DFT results

Sc$_2$InGaN$_4$ (scandium indium gallium nitride) (R3m, No. 160)
functional: CAM-B3LYP
calculated min. direct gap: 5.949 eV

PdRuF$_6$ (palladium ruthenium fluoride) (R$\bar{3}$, No. 148), -1% (0001) biaxial strain
functional: DFT (r2SCAN)
lattice strain Δd/d$_0$ of the (0001) planes: 0.917 %

ε-InAu$_3$
functional: DFT (r2SCAN)
lowest zone-center optical phonon frequency (negative if imaginary): 40.45 cm⁻¹

SrW$_2$O$_6$ (strontium tungsten oxide) (C2/m, No. 12), -1.5% (001) biaxial strain
functional: HISS+SOC
lowest zone-center optical phonon frequency (negative if imaginary): 115.8 cm⁻¹

GeSiCSn (P3m1, No. 156)
functional: DFT (r2SCAN)
unit-cell edge length a: 3.715 Å
lattice parameter c: 6.182 Å
ρ$_{calc}$: 5.202 g/cm^3
average nearest-neighbor distance: 2.102 Å

CdAuCuGeS$_3$Te (P1, No. 1), under 4 GPa
functional: DFT (r2SCAN)
remark: doubtful: two programs disagree under PBEsol
calculated energy gap: 0.62 eV

yttrium niobate (P2/c, No. 13)
functional: SevenNet-l3i5+D3(BJ) (machine-learned potential)
incompressibility: 149 GPa

ZrNbGe (zirconium niobium germanide) (I4/mmm, No. 139)
functional: hybrid DFT (HSE06)
atomic volume: 18.5 Å³ per atom

La$_2$AsS (P4/mmm, No. 123)
functional: r2SCAN+D3(BJ)
E$_{form}$: -2.22 eV per atom

InBa$_2$O$_3$Cl (P4/nmm, No. 129)
functional: DFT (r2SCAN)
ρ$_{calc}$: 5.804 g/cm^3
average nearest-neighbor distance: 2.421 Å
unit-cell edge length a: 4.238 Å
lattice parameter c: 15.06 Å
average distance from the In site to its 5 nearest neighbors: 2.137 Å

ZnY4Se7 (Cm)
functional: DFT (PBEsol)
isotropic aggregate V$_S$: 2.303 km/s
Debye temperature from elastic constants: 266.2 K

Ti-Al compound TiAl$_4$ (I4/m, No. 87)
functional: optB88-vdW
calculated energy gap: 0.00 eV